DFT results

| crystal | space group | method | Voigt-Reuss-Hill Poisson ratio ν_VRH | polycrystalline longitudinal sound velocity [km s⁻¹] | transverse acoustic velocity vT in polycrystalline form [km s⁻¹] | Debye temperature from elastic wave velocities [K] |
|---|---|---|---|---|---|---|
| P2O3 | Fd-3m | rev-vdW-DF2 | 0.246 | 2.645 | 1.534 | 198.7 |